DFT results

PdCs₂H₂ in Pnnm, orthorhombic was studied in hybrid DFT (HSE06), where its atomic volume equals 33.5 Å^3/atom.
Within DFT (PBEsol), Pt_Co in CoFe₇ in Fmmm, orthorhombic (1 out of 4) (remark: doubtful) is found to have a substitution energy of 0.02 eV.
Within HSE12s+SOC, Hg_Al (site 1 of 4) in Al in P31m, trigonal (1 out of 54) is found to have an electronic DOS in a window of about ±0.4 eV centered on the Fermi energy of 0.403 states/eV per atom.
Se_Ni⁰ (6-fold site) in Ni₅PdSe₈ in I4̄m2, tetragonal (28-atom supercell, referenced to the pure elements) was studied in hybrid DFT (HSE06) (remark: doubtful: it includes the strain energy of another functional's geometry), where its formation enthalpy equals 2.65 eV.
Within DFT (PBEsol), V_Ga⁰ (site 1 of 5) in Ga₇PdY₂ in P4mm, tetragonal (30-site supercell) is found to have an electronic DOS in a window of about ±0.4 eV centered on the Fermi energy of 0.339 states/eV per atom.
Within EV93, LuCsTe₂(112̄0) surface in R3̄m, rhombohedral (film thickness 8.8 Å) is found to have an ionization potential (IP) of 3.88 eV.
CuIr₈(100) surface in I4/mmm, tetragonal (film thickness 4.0 Å) was studied in DFT (r2SCAN), where its electronic DOS in a window of about ±0.2 eV centered on the Fermi energy equals 1.111 states/eV per atom.
Ga₃RhSr(100) surface in I4mm, tetragonal (film thickness 6.5 Å) was studied in DFT (PBEsol), where its electronic DOS in a window of about ±0.2 eV centered on the Fermi energy equals 0.659 states/eV per atom.